{"compound": "amorphous Ga-Zn mixed oxide with a molar Ga-to-Zn ratio of 1:2", "system": "O atom (bonded to 1 Ga and 3 Zn; 3.80 Å from the defect) (the higher in coupling of 2 such) at interstitial H (charge +1; as a hydroxyl; nearest metals Ga at 2.4 Å, Zn at 2.5 Å, Zn at 2.5 Å, Zn at 2.6 Å and Zn at 2.8 Å)", "method": "r2SCAN", "remark": "such values missed their lab check; a learned potential made the glass; includes a lasting rearrangement of the glass; the sign means little, as η is near 1", "quadrupole coupling C_Q of ¹⁷O [MHz]": 3.44, "field-gradient asymmetry η": 0.96}
{"compound": "tungstenite (tungsten disulphide)", "space_group": "P63/mmc, No. 194", "system": "point defect Cl_S, 2H polytype, at the measured lattice, charge +1, atom: W with 5 S at 2.39 to 2.40 Å and 1 Cl at 2.47 Å, 2.5 Å from the defect", "method": "PBEsol ΔSCF on r2SCAN geometries", "remark": "such values missed their lab check, which had only other elements", "core-level W 4f binding-energy shift (relative to the perfect crystal) [eV]": 0.65}
{"compound": "one lithium atom on an unsupported 1T-SnS2 monolayer with two sulfur vacancies, one on each side, at the closest possible distance", "method": "HSE06+rVV10 on r2SCAN+rVV10 geometries", "remark": "not checked against measurements", "barrier to pass through the sheet from where it lands [eV]": 1.21}
{"compound": "transition state of the gas-phase oxygen transfer RuO4 + CO → RuO3 + CO2", "system": "via the spin-singlet route", "method": "ωB97X-D3(BJ)", "remark": "spin-contaminated", "Ru-O distance (breaking bond) [Å]": 1.78, "Ru-O Mayer bond order (breaking bond)": 1.06, "C-O distance (forming bond) [Å]": 1.76, "C-O Mayer bond order (forming bond)": 0.45}